InZr₄GeN₂ (P6̄m2, hexagonal) by r2SCAN => average QTAIM charge of Zr 1.54 e, average QTAIM charge of In -0.96 e, average QTAIM charge of Ge -1.22 e, average QTAIM charge of N -1.98 e
YNiSO₇H₃ (Pnma, orthorhombic) by r²SCAN+U => average QTAIM charge of Y 2.34 e, average QTAIM charge of Ni 1.38 e, average QTAIM charge of H 0.61 e, average QTAIM charge of S 4.09 e, average QTAIM charge of O -1.38 e